{"compound": "Ca2FeIrO6", "space_group": "P21/c", "method": "r2SCAN", "spin polarisation of the current along its most favourable direction [%]": 0.0, "largest altermagnetic band splitting [eV]": 0.00, "average altermagnetic spin splitting [eV]": 0.000}
{"compound": "Eu2O2Te", "space_group": "I4/mmm, No. 139", "method": "the free ion's multiplets", "free-ion μ_eff of the f ion at room temperature [μB]": 3.1}
{"compound": "Cs2CuAuO2", "space_group": "Imm2, No. 44", "method": "HSE06+D3", "calculated minimum direct band gap [eV]": 2.36, "mass density [g cm⁻³]": 6.33}
{"compound": "RbAgZn2Se3", "space_group": "P4_2/mmc, No. 131", "method": "HSE06", "calculated band gap [eV]": 0.90}
{"compound": "EuPO3", "space_group": "P21/c", "method": "r2SCAN", "mass density [g cm⁻³]": 5.07, "cohesive energy per atom [eV atom⁻¹]": 5.61}
{"compound": "YCo2B6", "space_group": "Immm, No. 71", "method": "PBE", "volume [Å³/atom]": 8.9}
{"compound": "NaSnN", "space_group": "P6_3mc, No. 186", "method": "r2SCAN+rVV10", "ΔH_f [eV atom⁻¹]": -0.21}
{"compound": "BiRhO4", "space_group": "I4_1md, No. 109", "method": "r2SCAN", "ΔH_f [eV atom⁻¹]": -0.93}
{"compound": "RaCuMn2O6", "space_group": "Cm, No. 8", "method": "r2SCAN", "mass density [g cm⁻³]": 5.92, "energy relative to competing phases [meV per atom]": 27, "cohesive energy per atom [eV atom⁻¹]": 4.90}
{"compound": "ordered Cs0.5Na0.5MnAs", "space_group": "P4/nmm, No. 129", "method": "r2SCAN", "mass density [g cm⁻³]": 4.59, "energy relative to competing phases [meV per atom]": 8, "cohesive energy per atom [eV atom⁻¹]": 2.99}
{"compound": "CsBe2H5", "space_group": "C2", "method": "r2SCAN", "volume [Å³/atom]": 13.3}
{"compound": "Li2BeSiO4", "space_group": "C222_1, No. 20", "method": "r2SCAN", "ΔH_f [eV atom⁻¹]": -2.82}
{"compound": "LiLaTc2O6", "space_group": "R32, No. 155", "method": "r2SCAN", "volume [Å³/atom]": 11.7}
{"compound": "CsRb2As", "space_group": "Fm-3m, No. 225", "method": "r2SCAN", "ΔH_f [eV atom⁻¹]": -0.40}
{"compound": "ErBrF2", "space_group": "P4_2/mnm, No. 136", "method": "r2SCAN", "mass density [g cm⁻³]": 5.46, "energy relative to competing phases [meV per atom]": 65}
{"compound": "Na4BeO3", "space_group": "Imm2, No. 44", "method": "HSE06", "calculated band gap [eV]": 3.44}
{"compound": "LiAgS", "space_group": "Cmme", "method": "PBEsol", "volume [Å³/atom]": 17.5}
{"compound": "Ni9Fe4O15", "space_group": "P3, No. 143", "method": "r2SCAN+U", "volume [Å³/atom]": 9.7}
{"compound": "TlZn3GaO6", "space_group": "R3m", "method": "r2SCAN+rVV10", "calculated band gap [eV]": 0.93}
{"compound": "RaCd2As2", "space_group": "I4/mmm, No. 139", "method": "r2SCAN+rVV10", "mass density [g cm⁻³]": 7.39, "energy relative to competing phases [meV per atom]": 15, "cohesive energy per atom [eV atom⁻¹]": 2.81}
{"compound": "NaBaPtF", "space_group": "P4/nmm, No. 129", "method": "HSE06", "ΔH_f [eV atom⁻¹]": -1.66}
{"compound": "Li2Fe5S8", "space_group": "C2/m", "method": "r2SCAN", "maximum atomic magnetic moment μ_max [μB]": 3.53, "μ_0M_s [T]": 0.18, "unsigned degree of spin polarisation at E_F [%]": 85, "E(lowest non-FM order) − E(FM) [meV per magnetic atom]": -390}
{"compound": "ordered CdAs0.5P1.5", "space_group": "Pc, No. 7", "method": "r2SCAN+rVV10", "ΔH_f [eV atom⁻¹]": -0.15}
{"compound": "Ag2PdCl4", "space_group": "C2/m, No. 12", "method": "DD-r2SCANH with spin-orbit coupling", "calculated band gap [eV]": 2.82}
{"compound": "CsBePO4", "space_group": "F-43m, No. 216", "method": "HSE06", "calculated band gap [eV]": 7.44}
{"compound": "GdAgTiO4", "space_group": "Pnma, No. 62", "method": "r2SCAN+U", "remark": "the magnetic order is undecided", "maximum atomic magnetic moment μ_max [μB]": 6.84, "μ_0M_s [T]": 0.00, "E(lowest non-FM order) − E(FM) [meV per magnetic atom]": 0.0}
{"compound": "LuAgO2", "space_group": "P6_3/mmc, No. 194", "method": "r2SCANh", "volume [Å³/atom]": 15.6}
{"compound": "MnSnS2", "space_group": "Pmmn, No. 59", "method": "r2SCAN", "maximum atomic magnetic moment μ_max [μB]": 3.95, "μ_0M_s [T]": 0.00, "E(lowest non-FM order) − E(FM) [meV per magnetic atom]": -495.3}
{"compound": "CeGa6", "space_group": "P4/nbm, No. 125", "method": "PBE", "maximum atomic magnetic moment μ_max [μB]": 0.72, "μ_0M_s [T]": 0.00, "unsigned degree of spin polarisation at E_F [%]": 0.0, "E(lowest non-FM order) − E(FM) [meV per magnetic atom]": -3}
{"compound": "Mn2Hf2Ta2O11", "space_group": "C2/m, No. 12", "method": "PBE", "mass density [g cm⁻³]": 7.14, "cohesive energy per atom [eV atom⁻¹]": 6.90}
{"compound": "AgTiF6", "space_group": "P2_1/c, No. 14", "method": "r2SCAN", "maximum atomic magnetic moment μ_max [μB]": 0.46, "μ_0M_s [T]": 0.00, "unsigned degree of spin polarisation at E_F [%]": 0.0, "E(lowest non-FM order) − E(FM) [meV per magnetic atom]": -55}
{"compound": "cubic Rb2KGaF6", "method": "HSE06", "calculated band gap [eV]": 8.29}